DFT results

| formula | symmetry | case | functional | remark | result | expt. |
|---|---|---|---|---|---|---|
| scheelite-type ZrSiO4 | - | Mg atom occupying a Zr lattice site, substitution level 1/8 | DSH | - | computed widest DOS gap near the Fermi level EF 5.385 eV; computed HOMO-LUMO energy gap ΔEHL 0.224 eV; total spin moment ms of the cell 2 Bohr magnetons; largest on-site spin moment 0.321 Bohr magnetons | undoped ZrSiO4 (body-centred tetragonal, I41/amd): band gap = 6.5 eV (approximate) |
| Pt7ZrGe2 | No. 139 | - | MACE-MPA-0 (machine-learned potential) | - | bulk modulus K 193 GPa | - |
| Li2IrMg | No. 69 | - | PBEsol | - | D(E) averaged from about 0.4 eV below to about 0.4 eV above EF 0.425 states/eV per atom | - |
| Ti2Rh4Ni2B | I4/mmm | (101) surface, 4.4 Å film | HSE06 | - | work function 5.06 eV | - |
| La2Pd4NiSb3 | P-4m2 | - | optB88-vdW | - | D(E) averaged from about 0.4 eV below to about 0.4 eV above EF 0.824 states/eV per atom | - |
| BaAsF | C2/m | (010) surface, 8.9 Å film | HSE06 | doubtful: it includes the strain energy of another functional's geometry | surface energy 0.27 J/m^2 | - |
| SnPb3S3Se (11-20) surface | No. 160 | slab thickness = 4.2 Å | r2SCAN | - | CBM depth below vacuum 3.09 eV | - |
| Nb2WCo8Al | R3m | Mo substituting for W, 1 in 4 | PBEsol | - | a-axis length 4.652 Å; c lattice constant 22.81 Å; ⟨dNN⟩ (dopant site, 16-fold coordination) 2.756 Å; relative variation of the volume per atom 0.005 % | - |
| GaIn3Zn4Ca2 | No. 115 | neutral Ga-on-In antisite defect (5-fold site), 30-site supercell, all Δμ = 0 relative to the elemental phases | optPBE-vdW | doubtful: it includes the strain energy of another functional's geometry | formation energy E_f -0.47 eV | - |
| CuSrAs | No. 187 | - | PET-MAD-S 1.6 (machine-learned potential) | - | atomic volume 22.5 Å3/atom | - |
| AlGaIn2Se6 (010) surface | No. 15 | slab thickness = 8.2 Å | r2SCAN+rVV10 | - | surface energy 0.35 J/m^2 | - |
| CeSrI4 (100) surface | No. 15 | slab thickness = 8.3 Å | PBEsol | - | D(E) averaged from about 0.2 eV below to about 0.2 eV above EF 1.350 states/eV per atom; spin polarization ratio near the Fermi energy 92.04 %; largest on-site spin moment 1.151 Bohr magnetons | - |